Computed values

PBEsol + SOC gives Sc4GeTe3 [Cmmm, no. 65] a high-energy cut-off of the phonon spectrum of 30 meV. r²SCAN predicts that CaNiGe (calcium nickel germanide) [P4/nmm, no. 129] has a high-energy cut-off of the phonon spectrum of 29 meV. r²SCAN predicts that epsilon-HfH2 [I4/mmm] has a high-energy cut-off of the phonon spectrum of 180 meV. r²SCAN gives Ir2La3B2N3 [I4/mmm, no. 139] a high-energy cut-off of the phonon spectrum of 110 meV. r²SCAN gives FeSi (iron silicide) [Pm-3m, no. 221] a high-energy cut-off of the phonon spectrum of 61 meV. r²SCAN predicts that antiperovskite Sc3InN [Pm-3m] has a high-energy cut-off of the phonon spectrum of 61 meV. r²SCAN gives LaY2Cu2Al7 intermetallic [R-3m, no. 166] a high-energy cut-off of the phonon spectrum of 50 meV. r²SCAN predicts that dhcp Au has a high-energy cut-off of the phonon spectrum of 18 meV. PBEsol + SOC predicts that Hf2V3Ir intermetallic [R-3m, no. 166] has a high-energy cut-off of the phonon spectrum of 45 meV. r²SCAN gives Cu3Au-type Ir3Sc a high-energy cut-off of the phonon spectrum of 32 meV. r²SCAN predicts that C14 Mg2Lu [P63/mmc, no. 194] has a high-energy cut-off of the phonon spectrum of 43 meV. r²SCAN predicts that Sc6As5S [C2/m, no. 12] has a high-energy cut-off of the phonon spectrum of 36 meV. r²SCAN gives AlMoB MAB phase a high-energy cut-off of the phonon spectrum of 98 meV.